Task: estimate the binary-encounter-Bethe (BEB) theory on Hartree-Fock orbitals with an ωB97M-V threshold result for gaseous Ni(allyl)2 (name: bis(allyl)nickel) (remark: not checked against measurements; Hartree-Fock's electronic state may differ from DFT's).
Answer: total electron-impact ionization cross section at 8 eV 0.196 Å², total electron-impact ionization cross section at 10 eV 0.885 Å², total electron-impact ionization cross section at 12 eV 1.66 Å², total electron-impact ionization cross section at 15 eV 3.15 Å², total electron-impact ionization cross section at 20 eV 6.39 Å² and total electron-impact ionization cross section at 30 eV 11.4 Å²

Q: What does LAK ΔSCF on r2SCAN geometries give for an O atom (neighbours Zn at 1.87 Å (which has 4 O), Zn at 1.97 Å (4 O), In at 2.03 Å (5 O); 3.18 Å from the defect) at an O vacancy (charge +2; the missing O was bonded to 2 In and 2 Zn; nearest metals In at 2.0 Å, In at 2.2 Å, Zn at 2.7 Å, Zn at 3.2 Å and Zn at 3.7 Å) in amorphous In-Ga-Zn oxide (In:Ga:Zn = 1:3:2) (remark: not checked against measurements; a learned potential made the glass; without the cell's charged background, about 0.2 eV higher per unit of positive charge)?
A: The core-level O 1s binding-energy shift (relative to its element's mean in the defect-free film) is -0.68 eV.

Task: estimate the LAK on r2SCAN+rVV10 geometries result for 2H-MoSe2:P (P63/mmc, 6.25% Se-site substitution, [P] = 2.0×10²¹ cm⁻³) (layered bulk, periodic dopants (q = 0), undoped r2SCAN+rVV10 cell, w/o SOC) (remark: not checked against measurements).
Answer: shift of the valence band edge on doping (aligned at the host's cores) 0.388 eV, spectral weight kept by the valence band edge 71 %, share of the valence band edge on P 14 %, shift of the conduction band edge on doping (aligned at the host's cores) 0.071 eV, spectral weight kept by the conduction band edge 94 % and share of the conduction band edge on P 0.6 %

Task: estimate the rev-vdW-DF2 result for the reaction CH3C(C)CHC(C)CH3* → CH3C(C)CHC(C)CH2* + H* on Ru(0001) precovered with 3.9 O per nm² (1.02 nm² cell) (remark: the layer rearranges into a higher form than its reference, and a lower one may exist).
Answer: C-H distance in the transition state (breaking bond) 1.63 Å, magnitude of the transition state's imaginary frequency (rigid slab) 827 cm-1, net Bader charge on the adsorbate in the transition state -0.96 e and zero-point correction to the forward barrier -0.14 eV

Q: What does r²SCAN give for a suspended (0001)-oriented film, 0.63 nm in thickness, of VSi2 (space group P6222, #180) (thickness of 3 atomic planes) (remark: magnetic here, unlike the bulk, perhaps spuriously)?
A: The relaxed interlayer spacing (layers 1 and 2 from the top) is 2.128 Å and the relaxed interlayer spacing (layers 2 and 3 from the top) is 2.128 Å.

Q: What does CCSD(T)//ωB97X-D3(BJ) give for the gas-phase dissociative electron attachment e⁻ + SiHF2 → SiF2 + H⁻ (remark: not checked against measurements)?
A: The thermochemical threshold energy at 0 K is 1.01 eV.

Task: estimate the LAK on r2SCAN geometries result for an O atom (bonded to 2 In and 2 Zn at 1.95 to 2.30 Å) in amorphous multicomponent oxide with In, Ga and Zn cations in a mole ratio of 2:1:1 (quenched, defect-free, sample ID 4) (remark: such values missed their lab check; a learned potential made the glass).
Answer: quadrupole coupling C_Q of ¹⁷O 2.30 MHz

Q: What does r2SCAN+rVV10 give for the reaction Ge-O + H2 → Ge-H + H-O of one molecule with one Ge-O bond in amorphous phase of GeO2 (initial state with the molecule next to one 1.77 Å bond chosen for a low-lying TS, where the attacked Ge has 4 O neighbors and the leaving O has 2 Ge, at 116° to that bond) (remark: a learned potential made the glass)?
A: The distance from the attacked Ge to the leaving O is 1.77 Å, the distance from the attacked Ge to the molecule's attacking H is 3.28 Å, the distance from the molecule's attacking H to the transferred H is 0.75 Å and the distance from the leaving O to the transferred H is 3.05 Å.

Q: What does r2SCAN on r2SCAN+rVV10 geometries give for a free-standing (210) film of 5 cation layers cut from antipolar orthorhombic (Pbca) Hf0.5Zr0.5O2 (indexed on a 10.0 × 5.2 × 5.1 Å cell, Hf and Zr in alternate planes, bare) (remark: not checked against measurements)?
A: The surface energy (mean of both faces) is 1.80 J/m2, the energy relative to the bulk monoclinic (P21/c) phase is 866.0 meV per cation, the energy of the crystal that it was cut from relative to the bulk monoclinic (P21/c) phase is 41.3 meV per cation and the magnitude of the difference between its faces' vacuum levels is 0.20 eV.

Task: estimate the ωB97X-D3(BJ) result for gaseous ZrCl4(OH2) (name: aquatetrachlorozirconium).
Answer: largest Cl-Zr-O angle 172 degrees

Q: What does harmonic transition-state theory on optB88-vdW//rev-vdW-DF2 give for the surface step SiHF3(ads) → SiHF2(ads) + F(ads) on CsCl-structured RuSi(110) with mixed Ru/Si termination (remark: the same calculation in rev-vdW-DF2 missed its lab check on barriers; a pose with a barely broken bond is lower; the barrier may be too low, as DFT didn't follow the whole path; it probably has a faster way to split; DFT didn't follow the whole path)?
A: The log10 of the forward rate constant in s⁻¹ (200 °C) is 1.3, the log10 of the forward rate constant in s⁻¹ (300 °C) is 3.1 and the log10 of the forward rate constant in s⁻¹ (400 °C) is 4.3.

Q: What does r²SCAN give for an O₂Si-back-bonded Si dangling bond near the SiO2/Si(110) interface (1.4 Å into the amorphous SiO2 from interface 1, total charge 0, reaction: Si• + NH3 → Si-NH2 + H) (remark: one path at one site in one model; the released atom ends up bonded, not free; an end point may not be fully relaxed; more than one step, with one saddle converged; the path dips below its end; not checked against measurements)?
A: The reverse barrier is 0.71 eV.